Calculated properties

- TaNb2Au (P4mm, tetragonal): r2SCAN ρλ figure of merit along the worst transport axis 9.84 ×10⁻¹⁶ Ω m²
- HfZrPt4Al2 (P-6m2, hexagonal): r2SCAN ρλ figure of merit along the worst transport axis 28.1 ×10⁻¹⁶ Ω m²
- Sc6NiIn2 (P-62m): r2SCAN ρλ figure of merit along the worst transport axis 57.7 ×10⁻¹⁶ Ω m², charge-current spin polarization P_j 5 %
- Zr6TiGa2 (P-62m, hexagonal): r2SCAN ρλ figure of merit along the worst transport axis 19.4 ×10⁻¹⁶ Ω m²
- La2Au4ZnSn (P-3m1, trigonal): r2SCAN ρλ figure of merit along the worst transport axis 18.3 ×10⁻¹⁶ Ω m²
- Mg14ZnSn (Amm2): r2SCAN ρλ figure of merit along the worst transport axis 14.7 ×10⁻¹⁶ Ω m²
- NiV2Te6 (C2/m, monoclinic): r2SCAN+rVV10 ρλ figure of merit along the worst transport axis 188 ×10⁻¹⁶ Ω m²
- Ba2Ge2Bi (P4/mbm): r2SCAN+rVV10 ρλ figure of merit along the worst transport axis 42.7 ×10⁻¹⁶ Ω m²
- Y6SnGe2S3 (C2/m, monoclinic): r2SCAN ρλ figure of merit along the worst transport axis 62.9 ×10⁻¹⁶ Ω m²
- KCoOsP2 (I-4m2, tetragonal): r2SCAN ρλ figure of merit along the worst transport axis 106 ×10⁻¹⁶ Ω m²
- Ru2SnGe (P4/mmm, tetragonal): r2SCAN ρλ figure of merit along the worst transport axis 20.5 ×10⁻¹⁶ Ω m²
- Mg8IrSn2 (Immm): r2SCAN ρλ figure of merit along the worst transport axis 26.6 ×10⁻¹⁶ Ω m²
- HfZrTa2Sn2 (I4mm, tetragonal): r2SCAN ρλ figure of merit along the worst transport axis 19.3 ×10⁻¹⁶ Ω m²
- Hf8C3N2 (C2/m): r2SCAN ρλ figure of merit along the worst transport axis 25.1 ×10⁻¹⁶ Ω m²
- Sr2CaPd6Pt3 (R-3m, rhombohedral): r2SCAN ρλ figure of merit along the worst transport axis 24.3 ×10⁻¹⁶ Ω m²
- Mg2TiZn3 (P4/mmm, tetragonal): r2SCAN ρλ figure of merit along the worst transport axis 21.8 ×10⁻¹⁶ Ω m²
- Y2CuGe4 (Amm2): r2SCAN ρλ figure of merit along the worst transport axis 52.3 ×10⁻¹⁶ Ω m²
- TiCu4ZnGa2 (P4/mmm, tetragonal): r2SCAN ρλ figure of merit along the worst transport axis 19.0 ×10⁻¹⁶ Ω m²
- Ti2Ni3Zn2 (R-3m): r2SCAN ρλ figure of merit along the worst transport axis 21.6 ×10⁻¹⁶ Ω m², charge-current spin polarization P_j 1 %
- TiRhIn (P4/mmm, tetragonal): r2SCAN ρλ figure of merit along the worst transport axis 47.3 ×10⁻¹⁶ Ω m²
- Cr2AgAu9 (P4/mmm, tetragonal): r2SCAN ρλ figure of merit along the worst transport axis 16.4 ×10⁻¹⁶ Ω m², charge-current spin polarization P_j -12 %
- Ti5Ga2Si2 (Cmce, orthorhombic): r2SCAN ρλ figure of merit along the worst transport axis 46.8 ×10⁻¹⁶ Ω m²
- Zr12AgAl3 (P4/mmm, tetragonal): r2SCAN ρλ figure of merit along the worst transport axis 18.0 ×10⁻¹⁶ Ω m²
- Ti5Nb (Amm2, orthorhombic): r2SCAN ρλ figure of merit along the worst transport axis 23.7 ×10⁻¹⁶ Ω m²